Q: What does r2SCAN give for FeLiCl₄ (I4̄)?
A: The theoretical energy band gap is 2.0 eV.

Task: estimate the PBEsol result for a neutral tantalum-on-titanium antisite defect in TaTiSb (I4/mmm) (30-atom simulation cell, with respect to the elemental phases).
Answer: defect formation energy 1.1 eV